Calculated properties

compound, symmetry, case, theory, remark, largest single-site spin moment (m_max) [μ_B]
F4 Fe1 K1 Na1, I4mm, pressure: 9 GPa, GGA-PBEsol, -, 3.201
Mo1 Nb3 S8, P-6m2, -, vdW-DF-cx, -, 0.000
Cr3 Li4 O8 Ti1, C2/m, -, r2SCAN meta-GGA, -, 2.850
Fe2 O14 P4 Sr1, P-1, -, GGA-PBEsol, not the ground state, 4.075